Simulation summary

Task: estimate the LAK on r²SCAN geometries result for an O atom (bonded to 2 In, 1 Ga and 1 Zn; 2.80 Å from the defect) at an O vacancy (charge 0; the missing O was bonded to 2 In and 1 Zn; nearest metals In at 1.4 Å, In at 2.1 Å, Zn at 2.2 Å, In at 3.2 Å and Zn at 3.3 Å) in non-crystalline In–Ga–Zn oxide with [In]:[Ga]:[Zn] = 5:1:3 (remark: such values missed their lab check; a learned potential made the glass).
Answer: ¹⁷O quadrupole coupling constant (C_Q) -1.72 MHz

Q: What does binary-encounter-Bethe (BEB) theory on Hartree-Fock orbitals with an ωB97M-V threshold give for gaseous AlF2 (name: aluminium difluoride) (remark: not checked against measurements)?
A: The electron-impact TICS at 10 eV is 0.0574 Å², the electron-impact TICS at 12 eV is 0.272 Å², the electron-impact TICS at 15 eV is 0.547 Å², the electron-impact TICS at 20 eV is 1.13 Å², the electron-impact TICS at 30 eV is 2.49 Å² and the electron-impact TICS at 50 eV is 3.75 Å².

Q: What does PBE0-D3(BJ) on r²SCAN+rVV10 geometries give for the reaction Si-N + H2 → Si-H + H-N of one molecule with one Si-N bond in amorphous silicon nitride with excess silicon and 13 at.% incorporated H (SiN:H, simulated as Si52N56H16) (at one 1.79 Å bond picked as typical, with the attacked Si bonded to 1 H, 2 N and 1 Si, and the leaving N to 3 Si at angles of 108° and 115° to the bond) (remark: barely checked against measurements; the glass is a bond-switching model; other bonds change too; probably about 0.2 eV too low, to judge by coupled cluster on molecules)?
A: The transition-state energy relative to the gas-phase molecule and pristine glass is 2.39 eV and the activation energy relative to the molecule's lowest-energy state next to the bond is 1.94 eV.

Q: What does PBE0-D3(BJ)/SMD//B3LYP-D4 give for Ge–Ge bond cleavage in the SiGe cluster model GeH(GeH3)(SiH3)-GeH3 by F⁻ in aqueous solution (reactants plus 3 explicit H2O, etchant conc. 1 M, direct non-adduct route) (remark: this method missed its lab check; the change with temperature is unreliable; ωB97M-V's barriers for Ge and SiGe are far above those from measured etch rates)?
A: The per-bond log10 TST rate (rate in s⁻¹) for 1 M etchant at T = 80 °C is -13.7.